Within DFT-PBEsol, O diffusion along the Σ3 (111)[1-10] symmetric tilt grain boundary in fcc Cu (remark: the same calculation in r2SCAN missed its lab check) is found to have a segregation energy relative to the most stable site in bulk Cu (negative = favourable) of -0.09 eV.

Within r²SCAN+rVV10, a gain peak (mostly the antisymmetric deformation of CH3 bonded to C) in the infrared difference spectrum (after less before, reacting groups only, field normal to the surface, 20 cm-1 line width) of the step Si-H* + Hf(NEtMe)4 → Si-NEtMe* + HfH(NEtMe)3 on H/Si(100)-(2×1) at 1 ML coverage (one H on each dimerized Si) (1.2 nm² surface cell) (remark: not checked against measurements; this method's intensities are noisy on Si and Ge, and weak ones by twofold or more; the product may have lower forms) is found to have a gain in integrated IR intensity per cell, taken as that of one line of matching height of 6.3 km/mol.